TASK predicts that an N dangling bond (back-bonded to two Ga and one Al) with added F near the Al2O3/Al0.25Ga0.75N(0001) interface (1.3 Å into the Al0.25Ga0.75N from its (000-1) nitrogen-face interface with Al2O3 (interface 2)) (remark: one site in one model; a lower structure may be missing; the passivant doesn't stay bonded at the defect; the defect moves or rebonds away from this site; the same calculation in HSE06 missed its lab check) has a transition level above valence band of Al0.25Ga0.75N (0/-1) of 0.58 eV and a transition level above valence band of Al0.25Ga0.75N (-1/-2) of 1.53 eV.
LAK with a full core hole on r2SCAN geometries predicts that an O atom (neighbours Zn at 2.06 Å (which has 4 O), In at 2.14 Å (6 O), In at 2.20 Å (5 O), In at 2.22 Å (5 O); 2.68 Å from the defect) at an O vacancy (charge +2; the missing O was bonded to 2 In and 2 Zn; nearest metals Zn at 2.2 Å, In at 2.5 Å, Zn at 2.6 Å, In at 2.7 Å and Zn at 3.6 Å) in amorphous InGaZnO_x (In/Ga/Zn molar ratio 3/1/1) (1 eV broadening applied, energy calibrant: measured ZnO peak) (remark: not checked against measurements; a learned potential made the glass) has a peak cross-section of the O K-edge absorption (1st of 3 peaks) of 1.13 Mb, a peak cross-section of the O K-edge absorption (2nd of 3 peaks) of 0.66 Mb and a peak cross-section of the O K-edge absorption (3rd of 3 peaks) of 0.73 Mb.
r2SCAN gives osmium on the iridium site (OsIr) in IrSi [Pnma] (remark: not checked against measurements) a solution energy (against bulk Os and bulk Ir) of 0.95 eV.
LAK on r2SCAN geometries gives an O atom (bonded to 3 Ga; 3.65 Å from the defect) at an O vacancy holding one H (charge -1; as H on metal; the missing O was bonded to 3 Ga; nearest metals Ga at 1.6 Å, Ga at 1.7 Å, Ga at 2.2 Å, Ga at 3.2 Å and Ga at 3.3 Å) in Ga-Zn-O in the amorphous phase (Ga:Zn at. ratio 5:1) (remark: such values missed their lab check; a learned potential made the glass; metals trap two of the electrons) a quadrupole coupling C_Q of ¹⁷O of 5.35 MHz.
PBEsol ΔSCF on r2SCAN+rVV10 geometries predicts that a surface Mo atom (bonded to 10 Mo, and to Si of the adsorbate; level with the adsorbate-free surface's top heavy atom; one of 2 alike) beside reacted SiH3Cl (split into SiH2 (on Mo), H (on Mo) and Cl (on Mo)) on clean Mo(110) surface (adsorbed at an areal density of 0.89/nm²) (remark: its lab check passed, but had no case like this; other products may be lower) has a core-level Mo 3d5/2 binding energy (from the Fermi level, calibrated to one measured line) of 227.63 eV and a core-level Mo 3d5/2 binding-energy shift (relative to the substrate's own line) of -0.27 eV.
ωB97M-V//ωB97X-D3(BJ) predicts that the product complex of the gas-phase protolysis NiCp2 + CH3CH2OH → Ni(CH3CH2O)Cp + CpH (triplet) (remark: not checked against measurements) has an enthalpy at 298 K relative to the separated reactants of 53.9 kJ/mol.
r2SCAN+rVV10 predicts that the band of the bend of OH bonded to two Hf (the 2nd highest in wavenumber of 4 such; one mode per cell) at the reacting site after the step O-H* + MoO2Cl2 → O-MoO2Cl* + HCl on hydroxylated monoclinic HfO2(001) slab carrying 7.6 bridging OH groups per square nanometer (cell area 1.1 nm²) (remark: not checked against measurements; the product may have lower forms) has an infrared intensity (per cell, field normal to the surface) of 0.3 km/mol.
optB88-vdW//rev-vdW-DF2 predicts that dissociation of adsorbed CHNH2 into CHNH* and H* on Si-terminated Mo5Si3(110) (remark: the same calculation in rev-vdW-DF2 missed its lab check) has an activation barrier from the adsorbed reactant of 1.24 eV.
HSE06 gives interstitial hydrogen (H_i) in cubic BAs [F-43m] (total magnetic moment 1 μB for q = 0 and 0 μB for q = -1, metastable configuration at q = -1) a transition level above valence band (0/-1) of 1.51 eV and a transition level below conduction band (0/-1) of 0.31 eV.
transition-state theory on ωB97M-V//r2SCAN+rVV10 predicts that the reaction Ge-H* + InMe3 → Ge-InMe2* + CH4 (ligand exchange on a hydrogen-ended surface) on H-passivated Ge(111), one H per top Ge (1.25 nm² surface cell) (remark: not checked against measurements) has a log10 of the rate of crossing the barrier in s⁻¹ (from the gas at 1 Torr, per free site, 100 °C) of -10.9, a log10 of the rate of crossing the barrier in s⁻¹ (from the gas at 1 Torr, per free site, 200 °C) of -8.6, a log10 of the rate of crossing the barrier in s⁻¹ (from the gas at 1 Torr, per free site, 300 °C) of -7.1, a log10 of the rate of crossing the barrier in s⁻¹ (from the gas at 1 Torr, per free site, 400 °C) of -6.0, a log10 of the rate constant of crossing the barrier in s⁻¹ (from the adsorbed state, 100 °C) of -4.0 and a log10 of the rate constant of crossing the barrier in s⁻¹ (from the adsorbed state, 200 °C) of -0.6.
r2SCAN predicts that C-doped Pca2₁ Hf0.5Zr0.5O2 with C substituting on 1.56% of the anion sublattice and compensating O vacancies on 1.56% of O sites (0 GPa, Hf16Zr16CO62 quasirandom supercell, single configuration, single domain, 1-axis on the long axis, 3-axis on the polarization vector as defined from cubic fluorite) (remark: not checked against measurements) has an elastic constant C44 of 83 GPa, an elastic constant C55 of 77 GPa and an elastic constant C66 of 111 GPa.
HSE06 on r2SCAN geometries gives an In atom (bonded to 6 O at 2.15 to 2.33 Å) in amorphous In-Zn oxide (In:Zn = 5:1) (defect-free, quenched sample 6) (remark: such values missed their lab check, which had only other elements; a learned potential made the glass) a quadrupole coupling C_Q of ¹¹⁵In of 95 MHz.
ωB97X-D3(BJ) predicts that the reactant complex of the gas-phase ligand exchange RuCl2(CO)3 + Al(CH3)3 → Ru(CH3)Cl(CO)3 + Al(CH3)2Cl (singlet) has a Al-Cl distance (bond that the reaction forms) of 2.45 Å and a Al-Cl Mayer bond order (bond that the reaction forms) of 0.41.
HISS predicts that N on O's site in amorphous In-Ga oxide (In:Ga = 1:5) (at an O site originally bonded to Ga at 1.84 Å, Ga at 1.85 Å, Ga at 2.14 Å) (remark: a learned potential made the glass; not checked against measurements, and a related check on crystals missed; a single hole may be bound too weakly; one site in one model) has an effective correlation energy U of 0.66 eV.
r2SCAN+rVV10 gives the etch step *TiBr3 + HBr(g) → *TiBr3-Br + H (on 1 O), where Br is shared with Ti (HBr splitting its H-Br bond; once the site has reacted with 3 HBr) on anatase TiO2(001) without adsorbates (1.28 nm² surface cell) (remark: the surface is metastable, as it has a lower form) a zero-point correction to the adsorption energy before reaction of 0.04 eV.
r2SCAN+rVV10//rev-vdW-DF2 gives the surface reaction BH3(ads) + Cl(ads) → BH2(ads) + HCl(ads) on Ir(111) bearing 7.8 preadsorbed Cl per nm² (surface cell area 1.03 nm²) (remark: not checked against measurements; the layer rearranges into a higher form than its reference, and a lower one may exist; an adsorbed state may be short-lived; the search may have missed a lower arrangement of the layer) a reaction energy (each species adsorbed separately) of 0.17 eV.
HSE06 predicts that a silicon–silicon defect pair (SiHf–SiHf) in zircon-type HfSiO4 (charge +1, spin 1/2, about C1 symmetry, nucleus: Hf with 8 O at 1.98 to 2.35 Å, 2.35 Å from the atom with the most spin) has a net spin on the atom (in its Voronoi cell) of -0.008 electrons, a net p spin on the atom (in its PAW sphere) of -0.001 electrons and a net d spin on the atom (in its PAW sphere) of -0.008 electrons.
HSE06 predicts that a carbon–nitrogen defect pair (C_Si–N_i) in diamond cubic Si (spin state with total moment 1 μB for defect charge 0 and 0 μB for defect charge -1) has a transition level above valence band (0/-1) of 0.98 eV and a transition level below conduction band (0/-1) of 0.16 eV.
r2SCAN+rVV10 gives a C atom (in C6H5CoO; bonded to O and Co, and to 2 Cu of the surface) of the adsorbed product of the step CoCp(CO)2 → Co(C5H5)(CO)* + CO* on clean Cu(100) surface (adsorbed at an areal density of 0.99/nm²) (remark: the product may have lower forms) a bond length C-O of 1.20 Å, a bond length C-Co of 1.72 Å, a shortest bond length C-Cu (to the surface) of 2.04 Å, a longest bond length C-Cu (to the surface) of 2.31 Å and a height above the adsorbate-free surface's top heavy atom of 1.7 Å.
r2SCAN+rVV10 gives a surface O atom (bonded to Si, and to V of the adsorbate; 0.3 Å below the adsorbate-free surface's top heavy atom) beside the adsorbed product of the step O-VCl3* + H2O → O-VCl2(OH)* + HCl (earlier: VCl4 binds at O-H and loses Cl as HCl) on (101) face of alpha-cristobalite SiO2 carrying 4.9 hydroxyls per square nanometre as single silanols (adsorbed at an areal density of 0.61/nm²) (remark: the product may have lower forms) a bond length O-Si of 1.63 Å and a bond length O-V (to the adsorbate) of 1.76 Å.
RPBE//rev-vdW-DF2 predicts that the elementary step AlI3(ads) → AlI2(ads) + I(ads) on NiAl(110) terminated by both Al and Ni, at a 1-dimethylamino-2-propoxide precoverage of 2.4 nm⁻² (1.64 nm² cell, dmap: 1-dimethylamino-2-propoxide) (remark: it may split as it lands; the layer has a lower arrangement that the search missed; the saddle has no imaginary mode on a rigid slab; the reactant is unbound in this method, so this means little) has an activation barrier from the adsorbed reactant of 0.34 eV.
transition-state theory on r2SCAN+rVV10 gives the reaction O-H* + Si2Cl6 → O-Si(SiCl3)Cl2* + HCl (first ligand exchange; SiCl3 = trichlorosilyl) on hydroxylated rutile SnO2(110) with 4.7 terminal OH and 4.7 μ-OH per nm² (1.29 nm² surface cell) (remark: this method missed its lab check on barriers; a barrierless path may exist; sensitive to the slab's thickness) a log10 of the rate constant of crossing the barrier in s⁻¹ (from the adsorbed state, 300 °C) of 8.3 and a log10 of the rate constant of crossing the barrier in s⁻¹ (from the adsorbed state, 400 °C) of 8.8.
ωB97X-D3(BJ) predicts that the gas-phase ligand exchange MoCp2Cl2 + SiH3N(CH3)2 → Mo(N(CH3)2)Cp2Cl + SiH3Cl has a Mo-Cl distance (reacting bond in the first reactant) of 2.44 Å, a Mo-Cl Mayer bond order (reacting bond in the first reactant) of 0.91, a Hirshfeld charge on the Mo in the first reactant of 0.50 e, a Si-N distance (reacting bond in the second reactant) of 1.72 Å, a Si-N Mayer bond order (reacting bond in the second reactant) of 1.11 and a Hirshfeld charge on the Si in the second reactant of 0.34 e.
ωB97M-V//ωB97X-D3(BJ) gives gaseous Ru(hfac)(CO)2 (name: dicarbonyl(hexafluoroacetylacetonato)ruthenium) (remark: not checked against measurements) an adiabatic electron affinity of 2.41 eV.
r2SCAN gives interstitial calcium (Ca_i) in cubic Y2O3 (in the most stable geometry along its diffusion pathway) (remark: not checked against measurements) a relaxation volume (charge +2, Fermi level at the valence band top) of 10.5 Å³ and a relaxation volume (charge +2, Fermi level at the conduction band bottom) of 19.2 Å³.
r2SCAN ΔSCF gives a beryllium–titanium defect pair (BeSi–TiSi) in 4H-SiC [P63mc] (4H polytype, charge -2, on the Si site with 4 C at 1.89 to 1.90 Å and the Si site with 4 C at 1.88 to 1.89 Å, atom: Be with 4 C at 1.88 to 1.92 Å, part of the defect) (remark: such values missed their lab check, which had only other elements; functionals differ on Be's initial-state shifts) an initial-state part of the Be 1s shift (relative to Be on Si's site at charge -2) of 0.18 eV and a final-state (screening) part of the Be 1s shift (relative to Be on Si's site at charge -2) of -0.02 eV.
r2SCAN predicts that the Ge_Si–C_Ni pair with C off-center in NiSi [Pnma] (MnP-type structure, 96-site supercell, pair separation 2.39 Å, lattice-site separation 2.36 Å, no shared host neighbors, C coordinated by 3 Si and 1 Ni) (remark: not checked against measurements; may include binding to the vacancy beside C) has a binding energy (positive if they attract) of 0.029 eV.
harmonic transition-state theory on RPBE//rev-vdW-DF2 gives iodine loss from adsorbed SiI3OCH(CH3)2 (SiI3OCH(CH3)2* → SiI2OCH(CH3)2* + I*) on the Si/Ti-terminated C54-TiSi2(131) slab with bulk axes a < b < c (remark: it probably has a faster way to split) a log10 of the backward rate constant in s⁻¹ (300 °C, per site at unit coverages) of 0.1 and a log10 of the reaction probability per collision from the gas (300 °C) of 0.0.
optB88-vdW//rev-vdW-DF2 predicts that the surface step Si3H8* → SiH3SiH2* + SiH3* on Si-terminated tetragonal WSi2(112) with a preadsorbed F coverage of 14.5 nm⁻² (surface cell area 1.24 nm²) (remark: the same calculation in rev-vdW-DF2 missed its lab check on clean surfaces' barriers; the surface itself rearranges; the layer rearranges into a lower form than its reference; the layer has a lower arrangement that the search missed; counts from the reactant's rearranged layer; may include a further rebuilding of the surface; a lower path may have been missed; only an estimate, as no saddle converged) has an activation barrier from the adsorbed reactant of 2.54 eV.
LDA on r2SCAN+rVV10 geometries predicts that an unsupported 6-cation-layer (100) slab cleaved from ferroelectric o-Hf0.5Zr0.5O2 (Pca21) (polar axis ∥ c, Hf–Zr alternating planes, 1×2 cell, bare, 2 Dy on Hf and 1 V_O per 51 Å² cell, dopants one cation layer beneath the surface at the lower-vacuum-level face (as found before doping)) (remark: not checked against measurements; the doped film is only metastable) has a solution energy (taking up bixbyite Dy2O3 and giving off monoclinic HfO2) of 0.337 eV per Dy and a change on doping in the vacuum-level step (face with the higher vacuum level before doping minus face with the lower vacuum level before doping) of 0.34 eV.
r2SCAN predicts that an O atom (bonded to 2 Ga and 1 Zn; 3.05 Å from the defect) at interstitial H (charge -1; as a hydroxyl; nearest metals Zn at 2.2 Å, Zn at 2.4 Å, Zn at 2.5 Å, In at 3.0 Å and In at 3.1 Å) in amorphous InGaZnO_x (In/Ga/Zn molar ratio 3/2/1) (remark: not checked against measurements; a learned potential made the glass; the structure isn't a minimum in HSE06; it may ionize in a larger cell; metals trap two of the electrons, and in HSE06 such forms are almost never as stable as charge +1; without the cell's charged background, about 0.2 eV higher per unit of positive charge; with the core hole its sign may differ) has an initial-state O 1s binding-energy shift (relative to its element's mean in the defect-free film) of 0.34 eV and an initial-state O 1s binding-energy shift (relative to the same atom without the defect) of -0.12 eV.
r2SCAN-D4/SMD//B3LYP-D4 predicts that HF + Al(OH)2(OAlCl2(H2O))(H2O) → AlFCl2(H2O) + Al(OH)3(H2O) in aqueous solution (non-ionized species at 1 mol·L⁻¹ in pure water, solvent not modeled explicitly) (remark: checked against only a few measurements; the continuum hydrates HF too weakly) has a Gibbs energy of reaction at 25 °C of -10.2 kJ/mol.